Simulation summary

Calculations on the (11-20) surface of W2C (tungsten semicarbide) (P-31m) (10.4 Å slab) with BEEF-vdW yield an electronic DOS in a window of about ±0.2 eV centered on the Fermi energy of 0.629 states/eV per atom.

Calculations on BaZn2AlGe (I4mm) with PBEsol yield an electronic DOS in a window of about ±0.2 eV centered on the Fermi energy of 0.323 states/eV per atom, a Voigt–Reuss–Hill shear modulus of 37.01 GPa, a polycrystalline Young's modulus (Hill) of 91.63 GPa, an elastic tensor component C11 of 98.68 GPa, an elastic tensor component C12 of 27.38 GPa and an elastic tensor component C13 of 45.02 GPa.

With r²SCAN+D3(BJ), we obtain for ZrNbTe4 (C2/m) an electronic DOS in a window of about ±0.2 eV centered on the Fermi energy of 0.528 states/eV per atom.

With r2SCAN, we obtain for the (100) surface of BaMgAu2Zn (I-4m2) (6.5 Å film) an electronic DOS in a window of about ±0.2 eV centered on the Fermi energy of 0.404 states/eV per atom.

With LDA, we obtain for the (100) surface of Ag4Cu (Cmcm) (4.0 Å slab) (remark: doubtful) an electronic DOS in a window of about ±0.2 eV centered on the Fermi energy of 0.414 states/eV per atom.

Calculations on the (100) surface of CaNiSb2 (P4/nmm) (8.6 Å slab) with HISS (remark: doubtful) yield an electronic DOS in a window of about ±0.2 eV centered on the Fermi energy of 0.210 states/eV per atom.

Calculations on the (010) surface of Ti2VSi2Ge (Cmmm) (4.3 Å slab) with PBEsol yield an electronic DOS in a window of about ±0.2 eV centered on the Fermi energy of 0.714 states/eV per atom.

With HSE06, we obtain for Ca2LaAg2Ge2 (R-3m) an electronic DOS in a window of about ±0.2 eV centered on the Fermi energy of 0.252 states/eV per atom.

Calculations on the (10-10) surface of PdZn5 (P-62m) (8.2 Å slab) with HSE06 yield an electronic DOS in a window of about ±0.2 eV centered on the Fermi energy of 0.199 states/eV per atom.

With HISS, we obtain for Nb5In (P4/mmm) an electronic DOS in a window of about ±0.2 eV centered on the Fermi energy of 0.639 states/eV per atom.

Calculations on Fe2PtNi (R-3m) with r2SCAN yield an electronic DOS in a window of about ±0.2 eV centered on the Fermi energy of 0.889 states/eV per atom, an average Fermi velocity of 3.590 10⁵ m/s, an electron spin polarization in an energy window around EF of -68.08 % and a maximum local spin moment of 2.995 μB.

Calculations on the (010) surface of SrAg2InGa (Imm2) (8.9 Å slab) with vdW-DF-C09 (remark: doubtful) yield an electronic DOS in a window of about ±0.2 eV centered on the Fermi energy of 0.394 states/eV per atom.

Calculations on a (001) film of La2SnO (about 9 Å thick, orientation given in the ordered crystal's axes, with yttrium in place of the outermost lanthanum) with MGGAC yield an electronic DOS in a window of about ±0.2 eV centered on the Fermi energy of 0.215 states/eV per atom.

Calculations on BaO4 (C2/c) with r2SCAN yield an electronic DOS in a window of about ±0.2 eV centered on the Fermi energy of 1.104 states/eV per atom.

With PBEsol, we obtain for the (001) surface of Ta4NbC4 (I4/m) (4.4 Å slab) an electronic DOS in a window of about ±0.2 eV centered on the Fermi energy of 0.500 states/eV per atom.

With HISS, we obtain for Ir8Co (I4/mmm) an electronic DOS in a window of about ±0.2 eV centered on the Fermi energy of 0.674 states/eV per atom.